Formula  Case  Theory  Remark  Result
aqueous H2O attack on the Si-O bond of the SiF3-OSi(CH3)3 cluster (silylated oxide or low-k film model)  microsolvated by 3 additional waters, in pure water, associative channel  ωB97M-V/SMD//B3LYP-D4  this method missed its lab check; no saddle was found, so a constrained structure stands in for it  electronic energy of the first saddle point (Si–O bond formation) measured from the separated reactants -26.2 kJ mol⁻¹
the aqueous cleavage of the Si-Si bond of SiH(OSiH3)(SiH3)-SiH3 (a cluster model of silicon's native oxide) by NH2O⁻  3 further explicit waters, etchant at 1 mol/L, associative path  ωB97M-V/SMD//B3LYP-D4  this method missed its lab check  ΔE_elec of TS1 (Si–O formation, H transfer) vs. separated reactants -37.0 kJ mol⁻¹; electronic energy of the first intermediate (adduct) relative to the separated reactants -87.6 kJ mol⁻¹; electronic energy of transition state 2, where the silicon–silicon bond breaks, relative to infinitely separated reactants -42.1 kJ mol⁻¹; electronic energy of the post-cleavage intermediate Int2 (new ligand on the central atom) relative to the separated-reactant asymptote -58.0 kJ mol⁻¹; electronic energy of TS3 (H transfer) relative to the separated reactants -16.6 kJ mol⁻¹; E_elec(PC) rel. to isolated reactants -172.1 kJ mol⁻¹
the aqueous cleavage of the Ge-Si bond of GeH2(SiH3)-SiH3 (a cluster model of SiGe) by OH⁻  no further explicit waters, etchant at 1 mol/L, direct path with no adduct  ωB97M-V/SMD//B3LYP-D4  this method missed its lab check; no saddle was found, so a constrained structure stands in for it; with so few waters the separated reactants lie too high, so the etchant seems too reactive  ΔE_elec(TS1), Ge–O forms and Ge–Si breaks, referenced to separated reactants 38.7 kJ mol⁻¹
the aqueous cleavage of the Ga-O bond of Ga(OH)2(H2O)-OIn(OH)2(H2O) (a cluster model of an oxide of In, Ga, Zn or Sn, such as IGZO or ITO) by HF with H3O⁺  3 further explicit waters, etchant at 1 mol/L, its parts already together, a path on which the metal first binds the new group  ωB97M-V/SMD//B3LYP-D4  this method missed its lab check; includes the metal's uptake of water; the metal may hold too few waters; forms with a further bridge, which can be much lower, were left out  electronic energy of the first saddle point (Ga–F bond formation) measured from the separated reactants -174.5 kJ mol⁻¹; E_el(intermediate) − E_el(separated reactants) with the bond intact and a new non-H2O ligand on the metal -205.8 kJ mol⁻¹; ΔE_elec of the Ga–O bond-breaking transition state TS2 vs. separated reactants -171.7 kJ mol⁻¹; E_elec(PC) rel. to isolated reactants -191.9 kJ mol⁻¹
combined attack of HF and H3O⁺ on a ZrF3-OZr(OH)3 cluster representing ZrO2 with Zr–O bond rupture in aqueous medium  1 M pre-complexed etchant, +3 explicit H2O, new metal-ligand bond forms first  ωB97M-V/SMD//B3LYP-D4  this method missed its lab check; includes the metal's uptake of water; the metal may hold too few waters; forms with a further bridge, which can be much lower, were left out  ΔE_elec of TS1 (Zr–F formation, H transfer) vs. separated reactants -187.3 kJ mol⁻¹; E_el(intermediate) − E_el(separated reactants) with the bond intact and a new non-H2O ligand on the metal -262.1 kJ mol⁻¹; ΔE_elec of the Zr–O bond-breaking transition state TS2 vs. separated reactants -219.7 kJ mol⁻¹
aqueous reaction SiF3-CH3 + H2O (Si–C cleavage, low-k organosilicate cluster model)  A-type (associative) path, +1 explicit H2O, neat water  ωB97M-V/SMD//B3LYP-D4  this method missed its lab check; a structure keeps a stray imaginary mode  electronic energy of the first saddle point (Si–O bond formation) measured from the separated reactants -11.2 kJ mol⁻¹
cleavage of the Si-C bond in SiF3-CF3 by aqueous F⁻, a cluster model for as-deposited and plasma-treated low-k dielectrics  3 additional explicit water molecules, 1 M etchant, associative mechanism  ωB97M-V/SMD//B3LYP-D4  this method missed its lab check; no saddle was found, so a constrained structure stands in for it  electronic energy of the first saddle point (Si–F bond formation) measured from the separated reactants -24.2 kJ mol⁻¹
the aqueous cleavage of the Si-C bond of SiF3-CH2Cl (a cluster model of a low-k film, as made or after a plasma) by HF2⁻  3 further explicit waters, etchant at 1 mol/L, associative path  ωB97M-V/SMD//B3LYP-D4  this method missed its lab check; no saddle was found, so a constrained structure stands in for it  electronic energy of the first saddle point (Si–F bond formation) measured from the separated reactants -21.7 kJ mol⁻¹
Sn-O bond breaking by F⁻(aq) in SnO2 modeled as a Sn(OH)3-OSn(OH)3 cluster  1 M etchant, 3 more waters treated explicitly, bond from the metal to the incoming group forms first  ωB97M-V/SMD//B3LYP-D4  this method missed its lab check; includes the metal's uptake of water; the metal may hold too few waters; forms with a further bridge, which can be much lower, were left out  ΔE_elec of TS1 (Sn–F formation, H transfer) vs. separated reactants -144.6 kJ mol⁻¹; E_el(intermediate) − E_el(separated reactants) with the bond intact and a new non-H2O ligand on the metal -207.0 kJ mol⁻¹; ΔE_elec of the Sn–O bond-breaking transition state TS2 vs. separated reactants -161.0 kJ mol⁻¹